DFT results

formula, symmetry, theory, remark, cell volume per atom [A^3/atom]
CdMg3STe3, R3m, DFT-r2SCAN, -, 31.1
ullmannite-type IrBiS, -, DFT-PBEsol, -, 19.3
tetragonal TaFeIr2, "I-4m2, tetragonal", rev-vdW-DF2, not the ground state, 14.2
tetragonal Sb4BNAs4, "I-4, tetragonal", DFT-r2SCAN, -, 22.6